Calculated properties

compound; system; theory; remark; nearest-neighbour K–S distance, charge state -1 [Å]; K dopant offset from the lattice site at q = -1 [Å]
3R-MoS₂; substitutional K on the Mo site (K_Mo); r2SCAN+rVV10; this charge state isn't settled; 2.68; 0.11